Calculated properties

Calculations on the band of the Si-O stretch of OH bonded to Si (mixed with the motion of the slab's own bonds; the lower in wavenumber of 2 such; 3 modes per cell) on amorphous SiO2 with a surface OH density of 4.1 nm⁻² (supercell cross-section 1.5 nm²) with HSE06-D3(BJ) (remark: such values missed their lab check in r2SCAN+rVV10; one small patch, and a learned potential made the glass) yield an intensity-weighted mean harmonic frequency of 937 cm-1.
With r²SCAN, we obtain for the fluorine–lithium complex (F_{N}–Li_{Ga}) in wurtzite gallium mononitride (P6_3mc) (charge 0, Cs symmetry, local vibrational mode: the 5th highest of 6, in a phonon gap) (remark: its lab check passed, but had no case like this) an ω_harm of 417 cm-1, a harmonic wavenumber ν̃ of the ⁶Li-labeled defect (⁶Li replacing ⁷Li) of 425 cm-1 and a harmonic frequency ω with nitrogen-15 substituted for one nitrogen-14 atom at a distance of 1.97 Å from the defect's lithium of 413 cm-1.
Calculations on the band of the bend of CH bonded to two C and Hf (mixed with the C-C stretch of CH bonded to two C and Hf; C-C stretch of CH3 bonded to C; the highest in wavenumber of 5 such; one mode per cell) at the reacting site after the step N-H* + Hf(MeCp)2Me(OMe) → N-Hf(MeCp)2(OMe)* + CH4 on β-Si3N4(0001) with 6.0 NH2/nm² and 6.0 NH/nm² (supercell cross-section 1.5 nm²) with r2SCAN+rVV10 (remark: such values missed their lab check in r2SCAN+rVV10; the product may have lower forms) yield a harmonic vibrational wavenumber ν̃ of 1534 cm-1 and a harmonic wavenumber ν̃ of the deuterated analogue (D instead of H) of 1490 cm-1.
Calculations on C on O's site next to interstitial H in HfO2 (Pca21) (charge +1, at a 3-fold site of O, C1 symmetry, local vibrational mode: the 2nd highest of 4, a bend or wag of H across its bond to C) with HSE06 at r2SCAN's lattice yield an ω_harm of 1260 cm-1.
With rev-vdW-DF2, we obtain for the band of the bend of OH bonded to Ga and In (the 4th highest in wavenumber of 4 such; one mode per cell) at the reacting site before the step O-H* + MoO2Cl2 → O-MoO2Cl* + HCl on amorphous InGaZnO4 with a surface OH density of 6.9 nm⁻² (supercell cross-section 1.2 nm²) (remark: such values missed their lab check in r2SCAN+rVV10; one small patch, and a learned potential made the glass; less sure, as it couples to atoms that were held) a harmonic vibrational wavenumber ν̃ of 393 cm-1.
With PBEsol, we obtain for the band of the rock of CH2 bonded to two C (mixed with the rock of CH3 bonded to C; the lower in wavenumber of 2 such; one mode per cell) at the reacting site after the step Ru(EtCp)2 → C14H17Ru* + H* (Ru(EtCp)2 dissociates at a C-H bond of an ethyl's CH3) on Ir(111) with fcc-site O at one-quarter-monolayer coverage in a (2×2) arrangement (supercell cross-section 1.0 nm²) (remark: such values missed their lab check in r2SCAN+rVV10; the product may have lower forms) a harmonic vibrational wavenumber ν̃ of 758 cm-1.
Calculations on the vacancy–hydrogen complex (Vac_{Mo}–H_{i}) in 2H-moly disulfide (2H polytype, at the measured lattice, charge -3, Cs symmetry, local vibrational mode: the 3rd highest of 3, a bend or wag of H across its bond to S) with PBEsol (remark: the structure may be metastable in r2SCAN) yield an ω_harm of 626 cm-1.
With RPBE at r2SCAN's lattice, we obtain for the silicon–hydrogen complex (Si_{Al}–H_{i}) in B3 aluminium arsenide (charge 0, C3v symmetry, local vibrational mode: the 2nd highest of 2, a bend or wag of H across its bond to Si, 2-fold degenerate) a harmonic mode frequency ω (64-site supercell, Brillouin zone sampled at one point) of 856 cm-1.
With PBEsol, we obtain for the band of the wag of SiH2 bonded to C and Si (mixed with the rock of CH3 bonded to Si; Si-C stretch of CH3 bonded to Si; one mode per cell) at the reacting site after the step SiH3CH3(g) → SiH2CH3* + H* (at the two atoms of one dimer (bare Si and bare Si)) on clean Si0.25Ge0.75(001)(2×1) (supercell cross-section 2.5 nm²) (remark: the product may have lower forms) a harmonic vibrational wavenumber ν̃ of 636 cm-1.
Calculations on a gain peak (mostly the antisymmetric C-H stretch of CH2 bonded to C and Ru) in the infrared difference spectrum (after less before, reacting groups only, field normal to the surface, 20 cm-1 line width) of the step Ru(dmbd)(CO)3 → Ru(dmbd)(CO)2* + CO* (dmbd = 2,3-dimethylbutadiene) on pristine Al(111) (supercell cross-section 1.1 nm²) with r2SCAN+rVV10 (remark: such values missed their lab check in r2SCAN+rVV10; the product may have lower forms) yield a harmonic vibrational wavenumber ν̃ of 3163 cm-1.
With PBEsol at r2SCAN's lattice, we obtain for the nitrogen–zinc complex (N_{O}–Zn_{Cu}) in cubic Cu2O (red copper oxide) (Pn-3m) (charge 0, C3v symmetry, local vibrational mode: the highest of 2, mainly a stretch of Zn-N) (remark: its lab check passed, but had no case like this) an ω_harm of 684 cm-1.
With r2SCAN+rVV10, we obtain for the band of the O-H stretch of OH bonded to two Zr (one mode per cell) at the reacting site after the step O-H* + MoO2Cl2 → O-MoO2Cl* + HCl on hydroxylated m-ZrO2(001) with 7.5 bridging OH/nm² (supercell cross-section 1.1 nm²) (remark: such values missed their lab check in r2SCAN+rVV10; the product may have lower forms) a harmonic vibrational wavenumber ν̃ of 3827 cm-1, an anharmonicity-corrected wavenumber (Morse model) of 3640 cm-1 and a harmonic wavenumber ν̃ of the deuterated analogue (D instead of H) of 2787 cm-1.